Σ3 (552)/(112)[1-10] asymmetric tilt grain boundary in fcc Ir by r²SCAN (remark: not checked against measurements) -> W_sep referenced to bulk-cut surfaces after relaxation 5.14 J/m2, W_sep (perfect crystal, cleaved on the boundary planes) 5.92 J/m2